compound & case & theory & remark & result \\
\hline
bare Pt(111) & MoO2Cl2 adsorbed on a full inhibitor layer of butylphosphonic acid (bound by BuPO3H2 → PC4H10O3* + ½ H2; 4.8 per nm²), less one molecule per cell,, 1.67 nm² cell, gas at 10 Pa & transition-state theory on optB88-vdW//r2SCAN+rVV10 & not checked against measurements; the reference layer relaxed to a lower form; with estimated vibrations & log10 of the equilibrium fractional coverage by the intact molecule, ignoring reactions (400 °C) -0.3 \\
α-cristobalite SiO2(101) with 4.9 single silanols per nm² & bis(cyclopentadienyl)ruthenium adsorbed, 1.63 nm² cell, gas at 10 Pa & transition-state theory on HSE06-D3(BJ)//r2SCAN+rVV10 & not checked against measurements & log10 of the equilibrium fractional coverage by the intact molecule, ignoring reactions (250 °C) -5.0 \\
bare TiN(100) surface & H2 adsorbed on a full inhibitor layer of diethyl sulfide (bound by Et2S → C2H5S* + C2H5*; 2.2 per nm²), 1.78 nm² cell, gas at 10 Pa & transition-state theory on rev-vdW-DF2//r2SCAN+rVV10 & r2SCAN+rVV10 missed its lab check on layers' densities and losses & log10 of the equilibrium fractional coverage by the intact molecule, ignoring reactions (250 °C) -9.9 \\
clean W(110) & AlCl3 adsorbed on a full inhibitor layer of butanethiol (bound by BuSH → C4H9S* + ½ H2; 6.1 per nm²), 1.48 nm² cell, gas at 10 Pa & transition-state theory on r2SCAN+rVV10 & not checked against measurements; with estimated vibrations & log10 of the equilibrium fractional coverage by the intact molecule, ignoring reactions (250 °C) -8.7 \\
clean Cu(111) & bis(cyclopentadienyl)dimethylhafnium adsorbed on a full inhibitor layer of 3-hexyne (bound by hexyne → C6H9* + ½ H2; 2.7 per nm²), 1.48 nm² cell, gas at 10 Pa & transition-state theory on optB88-vdW//r2SCAN+rVV10 & not checked against measurements; with estimated vibrations & log10 of the equilibrium fractional coverage by the intact molecule, ignoring reactions (250 °C) -7.6 \\
bare Ru(10-10) & tetrakis(dimethylamido)hafnium adsorbed on a full inhibitor layer of (dimethylamino)trimethylsilane (bound by SiMe3(NMe2) → SiC5H14N* + ½ H2; 2.2 per nm²), 0.92 nm² cell, gas at 10 Pa & transition-state theory on r2SCAN+rVV10 & not checked against measurements; crowded by its periodic images; its electronic state is in doubt; r2SCAN+rVV10's magnetism here may be an artefact; the inhibitors move aside, over an unknown barrier; with estimated vibrations & log10 of the equilibrium fractional coverage by the intact molecule, ignoring reactions (250 °C) -5.4 \\
amorphous HfO$_{2}$ with 6.7×10¹⁴ OH/cm² & trimethylindium adsorbed on a full inhibitor layer of butanethiol (bound by BuSH + OH* → C4H9S* + H2O; 3.3 per nm²), less one molecule per cell,, 1.19 nm² cell, gas at 10 Pa & transition-state theory on optB88-vdW//r2SCAN+rVV10 & not checked against measurements; one patch of a glass that a learned potential made; with estimated vibrations & log10 of the equilibrium fractional coverage by the intact molecule, ignoring reactions (250 °C) -4.3 \\
model native oxide of W: a-WO$_{3}$, 4.1 OH nm⁻² & HfCl4 adsorbed on a full inhibitor layer of trimethoxy(propyl)silane (bound by Si(nPr)(OMe)3 + H* → SiC5H13O2* + CH4O; 2.0 per nm²), less one molecule per cell,, 1.46 nm² cell, gas at 10 Pa & transition-state theory on ωB97M-V//r2SCAN+rVV10 & not checked against measurements; one patch of a glass that a learned potential made; with estimated vibrations & log10 of the equilibrium fractional coverage by the intact molecule, ignoring reactions (250 °C) 0.0 \\
hydroxyl-covered hexagonal La$_{2}$O$_{3}$(0001) (OH coverage 10.0 nm⁻²) & tricarbonyl(trimethylenemethane)ruthenium adsorbed on a full inhibitor layer of butanethiol (bound by BuSH + OH* → C4H9S* + H2O; 5.8 per nm²), 1.20 nm² cell, gas at 10 Pa & transition-state theory on rev-vdW-DF2//r2SCAN+rVV10 & not checked against measurements; the slab has a lower form; the surface has many forms, and lower ones may exist; with estimated vibrations & log10 of the equilibrium fractional coverage by the intact molecule, ignoring reactions (250 °C) -11.9 \\
a-Si$_{3}$N$_{4}$ with 4.3 NH$_{2}$/nm² and 4.3 NH/nm² & tricarbonyl(trimethylenemethane)ruthenium adsorbed on a full inhibitor layer of phenol (bound by phenol → C6H5O* + H*; 1.7 per nm²), 1.16 nm² cell, gas at 10 Pa & transition-state theory on HSE06-D3(BJ)//r2SCAN+rVV10 & not checked against measurements; one patch of a glass that a learned potential made; the slab has a lower form; with estimated vibrations & log10 of the equilibrium fractional coverage by the intact molecule, ignoring reactions (250 °C) -6.4 \\
hydroxylated rutile SnO$_{2}$(110) surface, terminal OH density 4.7 nm⁻² and bridging OH density 4.7 nm⁻² & MoF6 adsorbed, 1.29 nm² cell, gas at 10 Pa & transition-state theory on optB88-vdW//r2SCAN+rVV10 & not checked against measurements; includes a surface proton's move; sensitive to the slab's thickness & log10 of the equilibrium fractional coverage by the intact molecule, ignoring reactions (250 °C) -4.0 \\
pristine Si–Co–Si trilayer-terminated CoSi$_{2}$(111) & MoO2Cl2 adsorbed on a full inhibitor layer of (dimethylamino)trimethylsilane (bound by SiMe3(NMe2) → SiC5H14N* + H*; 2.7 per nm²), 1.10 nm² cell, gas at 10 Pa & transition-state theory on optB88-vdW//r2SCAN+rVV10 & not checked against measurements; it binds more strongly between the inhibitors; rates may be too high at low temperature; with estimated vibrations & log10 of the equilibrium fractional coverage by the intact molecule, ignoring reactions (400 °C) -8.4 \\